Task: estimate the r2SCAN+rVV10 result for the reaction O-H* + Si3H8 → O-SiH2(SiH3)* + SiH4 (first ligand exchange) on α-cristobalite SiO2(101) at a hydroxyl coverage of 4.9 nm⁻² (one OH per silanol Si) (1.63 nm² surface cell).
Answer: zero-point vibrational energy (ZPVE) correction to the barrier from the adsorbed state -0.06 eV, vibrational zero-point contribution to the saddle-point energy relative to the reactants at infinite separation -0.03 eV, ΔE_ZPE for reactant adsorption before reaction 0.03 eV and reaction zero-point energy change ΔZPE (infinitely separated reactants to infinitely separated products) -0.06 eV